Calculated properties

We ran r²SCAN on Be3BC (R-3m) and found that its D$_{calc}$ is 2.42 g/cm³, its energy of cohesion is 5.13 eV atom⁻¹ and its total DOS at the Fermi energy is 0.02 per eV per atom.